Calculated properties

[rev-vdW-DF2] bare Mo(110), band of the symmetric Mo-Si stretch of SiH bonded to three Mo (2 modes per cell) at the reacting site after the step Si2H6 → SiH3* + SiH3*, 1.1 nm² cell (remark: such values missed their lab check in r2SCAN+rVV10; the product may have lower forms): harmonic vibrational frequency (intensity-weighted average) = 368 cm^-1
[r2SCAN+rVV10] OH-terminated α-cristobalite SiO2(101) with 4.9 single Si-OH groups per nm², band of the C-O stretch of O bonded to C and Hf (mixed with the Hf-O stretch of O bonded to C and Hf; one mode per cell) at the reacting site after the step O-HfCl3* + tBuOH → O-HfCl2(OtBu)* + HCl (earlier: HfCl4 binds at O-H and loses Cl as HCl), lateral cell size 1.6 nm² (remark: such values missed their lab check in r2SCAN+rVV10; the product may have lower forms): harmonic vibrational frequency = 941 cm^-1, vibrational wavenumber in the harmonic approximation with hydrogen exchanged for deuterium = 895 cm^-1
[rev-vdW-DF2] (10-10) surface of β-Si3N4 bearing 4.5 NH2 and 4.5 NH per square nanometer, band of the Si-N stretch of NH2 bonded to Si (2 modes per cell) at the reacting site before the step N-H* + SiMe3(NMe2) → N-SiMe3* + HNMe2, lateral cell size 1.3 nm² (remark: such values missed their lab check in r2SCAN+rVV10): harmonic vibrational frequency (intensity-weighted average) = 816 cm^-1
[r2SCAN] monoclinic HfO2, hydrogen–titanium defect pair (H(i)–Ti(Hf)), charge 0, C1 symmetry, local vibrational mode: the highest of 3, mainly a stretch of O-H (remark: rough, as the stretch pulls hard on its neighbours): harmonic frequency = 3340 cm^-1, harmonic frequency with the defect's H replaced by D = 2431 cm^-1, harmonic vibrational frequency with ¹⁸O substituted for ¹⁶O at an O site 0.98 Å from the defect H atom = 3329 cm^-1
[rev-vdW-DF2] amorphous InGaZnO4 with 6.9 OH/nm², band of the bend of OH bonded to Ga and In (the higher in wavenumber of 2 such; one mode per cell) at the reacting site before the step O-MoO2Cl* + H2O → O-MoO2(OH)* + HCl (earlier: MoO2Cl2 binds at O-H and loses Cl as HCl), lateral cell size 1.2 nm² (remark: such values missed their lab check in r2SCAN+rVV10; one small patch, and a learned potential made the glass): harmonic vibrational frequency = 1097 cm^-1
[r2SCAN] C-type Y2O3, silicon–silicon defect pair (Si(Y)–Si(Y)), charge +2, C1 symmetry, local vibrational mode: the highest of 8 (remark: its lab check passed, but had no case like this): harmonic frequency = 854 cm^-1, harmonic frequency with ³⁰Si replacing ²⁸Si at both Si sites of the defect = 845 cm^-1, harmonic vibrational frequency with ¹⁸O substituted for ¹⁶O at an O site 1.66 Å from the defect Si atom = 840 cm^-1
[rev-vdW-DF2] α-Al2O3(0001) (hydroxylated, bridging OH: 15.3 nm⁻²), band of the C-C stretch of CH bonded to two C (mixed with the Si-C stretch of C bonded to two C and Si; bend of CH bonded to two C; the 3rd highest in wavenumber of 3 such; one mode per cell) at the reacting site after the step O-H* + SiPh(OMe)3 → O-SiPh(OMe)2* + MeOH, lateral cell size 1.4 nm² (remark: such values missed their lab check in r2SCAN+rVV10; the product may have lower forms): harmonic vibrational frequency = 1108 cm^-1
[r2SCAN+rVV10] adsorbate-free W(110), band of the skeletal bend at N bonded to two C and two W (mixed with the antisymmetric W-N stretch of N bonded to two C and two W; the 2nd highest in wavenumber of 3 such; one mode per cell) at the reacting site after the step SiMe3(NMe2) → SiMe3* + NMe2*, lateral cell size 1.1 nm² (remark: such values missed their lab check in r2SCAN+rVV10; the product may have lower forms): harmonic vibrational frequency = 392 cm^-1, vibrational wavenumber in the harmonic approximation with hydrogen exchanged for deuterium = 349 cm^-1